According to DFT-HSE06, C on O's site next to a vacancy of O in HfO2 (space group Pca21) (charge +1, spin 1/2, on the O site with 4 Hf at a mean 2.18 Å and the O site with 4 Hf at a mean 2.18 Å, about C1 symmetry, nucleus: Hf with 6 O at 2.06 to 2.25 Å and 1 C at 2.32 Å, 2.32 Å from the atom with the most spin) (remark: this charge is never the stable one; the electron may be partly the host's own; the isotropic part lacks core polarization) has a ¹⁷⁷Hf A-tensor eigenvalue of smallest magnitude of 58.0 MHz, a ¹⁷⁷Hf A-tensor eigenvalue of intermediate magnitude of 58.7 MHz and a ¹⁷⁷Hf principal hyperfine coupling constant (largest in magnitude) of 77.7 MHz.